MACE-MPA-0 (machine-learned potential) predicts that Ti2CoCu (P4/mmm) has a mean atomic volume of 13.9 Å³ per atom.
r2SCAN gives Ni3Ti-type TiPt3 (biaxially strained by +0.5% in the (10-10) plane) an electronic density of states near the Fermi level (within about 0.4 eV) of 0.505 states/eV per atom, a strain energy Es of 1.032 meV atom⁻¹ and a direction-averaged in-plane stress σip (positive for tension) of 2.217 GPa.
WC predicts that Cu5In2 (Cccm) (cell parameters taken from Ag5In2) (remark: doubtful: a control may not isolate what it is meant to, or may not be quite as described) has an electronic density of states near the Fermi level (within about 0.4 eV) of 0.355 states/eV per atom.
r2SCAN predicts that Li6PO5F (F-43m) (remark: doubtful) has a hole effective mass (harmonic mean over directions) of 4.447 m₀.